monoclinic Sc3AsTe2 [No. 15], neutral Sc-site vacancy (site 1 of 2), supercell size: 36 atoms / HSE / near-Fermi-level density of states (DOS, window half-width ≈ 0.4 eV): 0.387 states/eV per atom
trigonal RbMgRhCl6 [No. 149] / SevenNet-0 (machine-learned potential) / mean atomic volume: 28.8 A^3/atom
tetragonal RhPtCu6 [No. 123] / HSE / near-Fermi-level density of states (DOS, window half-width ≈ 0.4 eV): 0.402 states/eV per atom
monoclinic AsTe2 [No. 4], neutral As-site vacancy (site 1 of 2), supercell size: 36 atoms / rVV10 / near-Fermi-level density of states (DOS, window half-width ≈ 0.4 eV): 0.463 states/eV per atom
triclinic Zn2SnGeAsSb3 [No. 1] / GGA-PBEsol / formation energy per atom: -0.02 eV per atom
tetragonal TiNi2Si3 [No. 139], Zn on the Ni site (5-fold site), 1 of 16 replaced / HSE / near-Fermi-level density of states (DOS, window half-width ≈ 0.4 eV): 0.309 states/eV per atom
MnCo2Se6 [C2/m] / DFT-LDA / near-Fermi-level density of states (DOS, window half-width ≈ 0.2 eV): 0.480 states/eV per atom / spin polarization P close to the Fermi level: -4.13 % / largest single-site spin moment (m_max): 2.990 Bohr magnetons
tetragonal Ba2Ag6As5 [No. 139], neutral Ba-site vacancy, supercell size: 26 atoms / HSE / near-Fermi-level density of states (DOS, window half-width ≈ 0.4 eV): 0.253 states/eV per atom
monoclinic Ca2ZnNAs [No. 11] / r²SCAN / unit-cell parameter a: 6.689 angstrom / length of lattice vector b: 3.847 angstrom / lattice constant c: 8.009 angstrom / ρ: 3.961 g/cc / average nearest-neighbor distance: 2.209 angstrom / ∠(a, c) of the conventional cell: 107.5 °
tetragonal Ti2Mo2Ru [No. 139] / GGA-PBEsol / formation energy per atom: -0.43 eV per atom
monoclinic BaSrRu2Te2O12 [No. 5] / GGA-PBEsol / bulk elastic modulus: 97 GPa
Ga6NP5 [P3m1] / HISS / theoretical widest gap in the density of states around E_F: 0.688 eV / theoretical occupied-unoccupied gap: 0.688 eV
tetragonal ZrTi3Pd12 [No. 123], neutral Ti-site vacancy (site 1 of 2), 32-site supercell, all Δμ = 0 relative to the elemental phases / HSE (remark: doubtful: it includes the strain energy of another functional's geometry) / E_form: 2.82 eV
hexagonal ScTe [No. 194], Sn on the Sc site, doped with 25% tin / DFT-LDA / near-Fermi-level density of states (DOS, window half-width ≈ 0.4 eV): 0.610 states/eV per atom
monoclinic Na3Ag2AuC6 [No. 12] / GGA-PBEsol / formation energy per atom: 0.42 eV per atom
Au13Ag3 [Amm2] / HSE / near-Fermi-level density of states (DOS, window half-width ≈ 0.4 eV): 0.235 states/eV per atom
trigonal HgZn3S4 [No. 156], (11-20) slab, 7.7 Å slab / HSE / conduction band minimum below the vacuum level: 3.78 eV
TaFeCoGa [F-43m] / WC / near-Fermi-level density of states (DOS, window half-width ≈ 0.4 eV): 0.583 states/eV per atom / spin polarization P close to the Fermi level: 54.77 % / largest single-site spin moment (m_max): 0.569 Bohr magnetons / E_MAE (easy axis > 0): 0.000 meV per atom / volumetric magnetocrystalline anisotropy K_mc (positive for easy axis, negative for easy plane): 0.000 MJ/m³ / orbital part of the moment on the most strongly magnetic element: 0.009 Bohr magnetons
cubic MgSc3N [No. 221], neutral N-site vacancy, 35-site supercell, all Δμ = 0 relative to the elemental phases / GGA-PBEsol / E_form: 4.39 eV
Y5Ir4In [P4/mmm], neutral Y vacancy (4-fold site), 40-atom cell / r2SCAN+SOC / near-Fermi-level density of states (DOS, window half-width ≈ 0.4 eV): 0.447 states/eV per atom
In2SSe2 [C2/m], sheet, 2 layers / DFT-LDA / conduction band minimum below the vacuum level: 5.06 eV
monoclinic ZnN2F2 [No. 12] / HSE06+D3(BJ) / theoretical widest gap in the density of states around E_F: 7.274 eV / theoretical occupied-unoccupied gap: 7.274 eV
tetragonal SrPbSn2O6 [No. 121] / r²SCAN (remark: doubtful: the cell and its end members may not have kept one structure) / mixing enthalpy with respect to I4/mcm SrSnO3 and I4/mcm PbSnO3: -1.750 meV per atom
monoclinic Y4Sc3GaC4O4 [No. 6] / SevenNet-0 (machine-learned potential) / mean atomic volume: 15.3 A^3/atom